First-principles data

Crystal & System & Theory & Remark & ε11^S (static, ⊥ c) & κ33 (static, fixed strain) \\
\hline
Zn0.67Mg0.33O (wurtzite), Si content 2.08% of cation sites, compensating cation vacancies 2.08% of cation sites & zero stress, one Zn30Mg16SiO48 special quasirandom structure (SQS) & r²SCAN+rVV10 & not checked against measurements & 7.59 & 8.59 \\